According to DFT (r2SCAN), Au₈GaAl₂ [C2/m] has an Al 3p electron count per atom (filled states) of 2.5 and an occupied Al 3p band center relative to the Fermi level of -4.34 eV.
At the r²SCAN+U level, Rb₃Y₃PuO₈ [R-3m] shows a Pu 5f electron count per atom (filled states) of 4.8, a centroid of the occupied Pu 5f PDOS (E_VBM = 0) of -1.20 eV, an O 2p electron count per atom (filled states) of 5.0 and a centroid of the occupied O 2p PDOS (E_VBM = 0) of -2.46 eV.
At the DFT (r2SCAN) level, Cs₃TlGe₂O₇ [C2/c] shows a Ge 4s electron count per atom (filled states) of 0.6, a centroid of the occupied Ge 4s PDOS (E_VBM = 0) of -6.63 eV, a Ge 4p electron count per atom (filled states) of 1.0, a centroid of the occupied Ge 4p PDOS (E_VBM = 0) of -3.55 eV, an O 2p electron count per atom (filled states) of 5.1 and a centroid of the occupied O 2p PDOS (E_VBM = 0) of -1.79 eV.
At the DFT (r2SCAN) level, La₃Pt₂B₂N₃ [I4/mmm] shows a B 2p electron count per atom (filled states) of 2.1, an occupied B 2p band center relative to the Fermi level of -5.27 eV, a N 2p electron count per atom (filled states) of 4.0 and an occupied N 2p band center relative to the Fermi level of -3.52 eV.